DFT results

Formula & System & Method & Remark & Harmonic wavenumber of the guest with the glass held still (highest mode) [cm-1] & Harmonic wavenumber of the guest with the glass held still (2nd highest mode) [cm-1] \\
\hline
bond-switch-generated a-SiO$_2$ of normal density & one Ne atom, TS geometry at one supercell's bottleneck, ringed by 7 Si and 7 O atoms and centred 2.23 Å from the nearest atom of the empty host, with a closest Ne–O contact of 2.44 Å & r2SCAN+rVV10 & the glass is a bond-switching model & 270 & 150 \\